Calculated properties

When an interstitial Ta atom in diamond cubic Si (charge 0, spin 1/2, about C3v symmetry, nucleus: Si with 4 Si at 2.36 Å, 5.93 Å from the atom with the most spin, mean of 3 alike) is calculated with PBEsol on HSE06 geometries (remark: sensitive to the k-mesh; the isotropic part lacks core polarization), the isotropic hyperfine constant a(²⁹Si) is -13.2 MHz and the anisotropic part b of the silicon-29 hyperfine interaction (where A∥ = a + 2b) is -0.95 MHz.